Calculated properties

With r2SCAN+rVV10//rev-vdW-DF2, we obtain for dissociation of adsorbed BF into B* and F* on Mo(110) at a B precoverage of 23.2 nm⁻² (1.12 nm² cell) (remark: not checked against measurements) a reaction energy relative to isolated adsorbed species, without coadsorbate interactions of -0.16 eV.

Calculations on the reaction AlH(N(CH3)2)2* → AlH(N(CH3)2)* + N(CH3)2* on Al-terminated θ-CuAl2(001) with RPBE//rev-vdW-DF2 (remark: this method puts whole depositions too far uphill) yield a reaction energy relative to isolated adsorbed species, without coadsorbate interactions of 0.14 eV.

Calculations on a Ga atom (bonded to 4 O; 3.07 Å from the defect) at an O vacancy holding two H (charge +2; as one H on metal and a hydroxyl; the missing O was bonded to 1 Ga and 3 Zn; nearest metals Ga at 1.7 Å, Zn at 2.1 Å, Zn at 2.2 Å, Zn at 2.7 Å and Ga at 3.0 Å) in amorphous 1:3:2 indium-gallium-zinc oxide with LAK on r2SCAN geometries (remark: such values missed their lab check; a learned potential made the glass; includes a lasting rearrangement of the glass; the sign means little, as η is near 1) yield a NQCC C_Q for Ga-71 of 10.2 MHz.

With r2SCAN ΔSCF on r2SCAN+rVV10 geometries, we obtain for a Cl atom (bonded to Ti; accepting 3 H bonds from O; one of 3 alike) of intact adsorbed TiCl4 on am-HfO₂ with a surface OH concentration of 6.7 per nm² (coverage 0.84 per nm²) (remark: not checked against measurements; one small patch, and a learned potential made the glass; a bond of the surface opens) a Cl 2p3/2 binding energy minus that of Cl bonded to Ti in gaseous TiCl₄ of -3.19 eV, an initial-state contribution to the chlorine 2p3/2 chemical shift from chlorine bonded to titanium in TiCl₄ vapour of -2.18 eV and a final-state relaxation contribution to the Cl 2p3/2 chemical shift from chlorine bonded to titanium in the free TiCl₄ molecule of -1.01 eV.

With r2SCAN with semicore states, we obtain for a Ga atom (bonded to 4 O at 1.81 to 1.86 Å) in amorphous 1:4:1 indium-gallium-zinc oxide (defect-free, quenched sample 2) (remark: such values missed their lab check; a learned potential made the glass) a NQCC C_Q for Ga-71 of -11.1 MHz.

With HSE06 + Boltzmann transport with a constant relaxation time, we obtain for Pd3Tl2S2 in R-3m (r2SCAN structure) (remark: the same calculation in r2SCAN missed its lab check on Hall coefficients for a constant mean free path; a component's sign depends on the scattering that is assumed) an ordinary Hall coefficient R0 at 295 K in a weak field parallel to a (negative for electron-like carriers) of -4.14 ×10⁻¹⁰ m³/C, a low-field ordinary Hall coefficient RH at 295 K for B ∥ c of -2.93 ×10⁻¹⁰ m³/C and an ordinary Hall effect (OHE) coefficient averaged over orientations at 295 K (weak field, negative for electrons) of -3.74 ×10⁻¹⁰ m³/C.

Calculations on a substitutional B impurity at a lattice site 2.5 Å beneath the (110) surface of Cu with BEEF-vdW on rescaled rev-vdW-DF2 geometries (remark: the same calculation in rev-vdW-DF2 missed its lab check on pure metals) yield a substitutional impurity formation energy (μ_B set by gaseous BH₃ minus 3/2 H₂, μ_Cu by bulk solid Cu) of 0.92 eV.

Calculations on the gas-phase dissociative ionization e⁻ + Co(NH2)(chd) → Co(NH2)⁺ + chd + 2 e⁻ (chd: 1,3-cyclohexadiene) with B2GP-PLYP-D3(BJ)//ωB97X-D3(BJ) (remark: not checked against measurements; a ground state's spin is unsure; spin-contaminated) yield a thermochemical onset at 0 K of 8.91 eV.

With scalar-relativistic r2SCAN, we obtain for an isolated system of one neutral sulfur atom and one neutral indium atom (lowest electronic state found, relative to the separate atoms) (remark: not checked against measurements) a pair potential V(r) at r = 0.25 Å of 8329.6 eV, a pair potential V(r) at r = 0.3 Å of 5557.5 eV, a pair potential V(r) at r = 0.35 Å of 3835.4 eV, a pair potential V(r) at r = 0.4 Å of 2686.9 eV, a pair potential V(r) at r = 0.5 Å of 1435.3 eV and a pair potential V(r) at r = 0.6 Å of 842.6 eV.

With PBEsol, we obtain for HfRhSi in Pnma (r2SCAN structure, axes b < a < c) an areal ballistic conductance for transport normal to the (001) plane of 0.487 ×10¹⁵ S/m², an areal ballistic conductance for transport normal to the (100) plane of 0.388 ×10¹⁵ S/m², an areal ballistic conductance for transport normal to the (010) plane of 0.470 ×10¹⁵ S/m², an areal ballistic conductance for transport normal to the (110) plane of 0.445 ×10¹⁵ S/m², an areal ballistic conductance for transport normal to the (101) plane of 0.453 ×10¹⁵ S/m² and an areal ballistic conductance for transport normal to the (011) plane of 0.491 ×10¹⁵ S/m².

Calculations on a C atom (bonded to 2 H, C and Al; C-C 1.54 Å, C-Al 2.00 Å) of intact adsorbed AlEt3 on bare α-Al2O3(0001) (coverage 0.73 per nm²) with PBEsol ΔSCF on r2SCAN+rVV10 geometries (remark: not checked against measurements; at best metastable, as a reacted form is lower) yield a C 1s CLS (ref. C bonded to 2 H, C and Al in AlEt3 gas) of -1.12 eV.

Calculations on the electron-induced loss of a singly charged bromine cation from gas-phase CH₂ClBr leaving neutral CH₂Cl and 2 free electrons with ωB97M-V//ωB97X-D3(BJ) yield a thermochemical onset at 0 K of 14.36 eV.